Simulation summary

O2 on unpassivated, bare Cu(100), intact molecule, surface coverage 0.99 nm^-2; rev-vdW-DF2; d_min(O_ads-Cu_surf) 1.95 Å
H2O adsorbed on bare Cu2O(111), coverage 0.81 per nm², intact; r2SCAN+rVV10; d_min(O_ads-Cu_surf) 1.94 Å; minimum H···O distance of the O–H···O hydrogen bonds donated by the adsorbate 1.95 Å; largest-magnitude change in O-H bond length on adsorption (signed) 0.026 Å